rock-salt SrS (Fm-3m)
functional: PET-MAD-S 1.6+D3(BJ) (machine-learned potential)
direction-averaged lattice contribution to the thermal conductivity at room temperature: 14.30 W/(m K)
isotropic average of the lattice thermal conductivity tensor at room temperature in the absence of isotopic disorder: 14.42 W/(m K)